DFT results

crystal, theory, remark, computed Tauc gap [eV], refractive index at 633 nm
amorphous Si0.47Al0.38B0.15O1.73, r²SCAN with HSE06's shift, a learned potential made the glass, 6.56, 1.524
amorphous La2O3/Ta2O5-doped HfO2 (18.5 mol% La2O3 and 4.9 mol% Ta2O5), r²SCAN with HSE06's shift, a learned potential made the glass, 5.29, 2.069